Calculated properties

compound; system; method; remark; Gibbs energy of the reactant complex relative to the separated reactants (25 °C) [kJ/mol]; Gibbs energy of the first transition state relative to the separated reactants (Si-O forms and H transfer, 25 °C) [kJ/mol]; Gibbs energy of the intermediate relative to the separated reactants (adduct, 25 °C) [kJ/mol]; Gibbs energy of the second transition state relative to the separated reactants (Si-O breaks and H transfer, 25 °C) [kJ/mol]; Gibbs energy of the product complex relative to the separated reactants (25 °C) [kJ/mol]
aqueous acid attack by H3O⁺ on cluster-modeled SiO2 (Si(OH)3-OSiH3) with hydrolytic Si-O bond rupture; 2 additional explicit H₂O, etchant at 1 mol L⁻¹, associative reaction path; ωB97M-V/C-PCM//B3LYP-D4; "this method missed its lab check; probably too high, as the hydronium must stay beside the bond"; 27.4; 72.2; 66.6; 75.4; 49.5